Simulation summary

formula, system, theory, remark, result
gas-phase ion-pair formation e⁻ + SiH2(SiMe3) → SiH(SiMe3)⁺ + H⁻ + e⁻, -, r2SCAN-D4//ωB97X-D3(BJ), not checked against measurements, thermodynamic energy threshold E_thr at 0 K 9.82 eV
"Ru(0001), with a quarter layer of O in hcp hollows (2×2)", "surface O atom (bonded to 2 Ru, and to Ge of the adsorbate; 0.5 Å above the adsorbate-free surface's top heavy atom) beside reacted GeCl4 (split into Cl2Ge (on O and Ru) and 2 × Cl (on Ru)), coverage 0.99 per nm²", r2SCAN ΔSCF on r2SCAN+rVV10 geometries, "its lab check passed, but had no case like this; other products may be lower", "binding energy of the O 1s photoemission line (zero at the Fermi level, calibrated using one measured line) 529.76 eV"